Within r2SCAN+rVV10, a film of Cu₃Au (111) on NiGe (011) is found to have an ideal work of separation of 2.29 J/m², a work of adhesion W_ad (at most 2γ_metal) of 2.29 J/m², an angle of contact of 66 ° and an interfacial distance of 1.79 Å. a HoAs (100)/ScF₃ (100) junction was studied in r2SCAN+rVV10 (remark: this method failed a lab check: work of separation), where its ideal work of separation equals 0.55 J/m². Within r2SCAN+rVV10, a KTbS₂ (0001)/cubic ZrO₂ (111) junction is found to have an ideal work of separation of 0.21 J/m², a shortest film–substrate distance of 2.93 Å and a dipole potential step across the interface of -0.79 eV. Within r2SCAN+rVV10 with HSE06 band edges, ZnTe (110) covered by Bi₂Se₃O₁₀ (11-1) is found to have a VBO (film − the substrate) of -2.79 eV. amorphous La0.8Ti0.2O1.6 on 4H-SiC was studied in r2SCAN meta-GGA (remark: a learned potential made the glass), where its insulator density equals 5.736 g/cm³ and its high-frequency dielectric constant of the insulator equals 4.230. Within r2SCAN+rVV10 with HSE06 band edges, Bi₂Se₃O₁₀ (100) covered by Sr₃Ti₂O₇ (001) is found to have a VBO (film − the substrate) of 1.22 eV. Within r2SCAN with HSE06 band edges, the CoSi/N-terminated diamond (001) contact (remark: this method failed its lab check) is found to have a Schottky barrier Φ_n of 3.06 eV and a Schottky barrier Φ_p of 2.23 eV. Within r2SCAN+rVV10 with HSE06 band edges, 1L-MoSi₂N₄ contacted by TiSe₂ (remark: this method failed a lab check: a barrier's change between two contacts, against spectra) is found to have a Schottky barrier Φ_n of 1.795 eV and a Schottky barrier Φ_p of 0.582 eV. Within r2SCAN meta-GGA, PtTa on amorphous HfO2 (remark: a learned potential made the glass) is found to have a work function of the separated electrode of 4.263 eV and an unrelaxed W_sep of 3.056 J/m². P63/mmc Hf2S(0001) on P-3c1 Mg4Nb2O9(0001) was studied in r2SCAN+rVV10, where its shortest film–substrate distance equals 2.12 Å and its dipole potential step across the interface equals 2.47 eV. Within r2SCAN+rVV10 with HSE06 band edges, a vertical HfS₂/HfSe₂ heterostructure of monolayers is found to have a CBO (top layer − the bottom layer) of -0.119 eV. RuGa₂ (001) contacted by TaB₂ (0001) was studied in r2SCAN+rVV10 with HSE06 band edges (remark: this method failed a lab check: a barrier's change between two metals on one substrate), where its Schottky barrier Φ_n equals 0.65 eV and its Schottky barrier Φ_p equals -0.06 eV.